Computed values

HSE06 run on CsSnBi (P63mc) finished: volume = 44 Å³/atom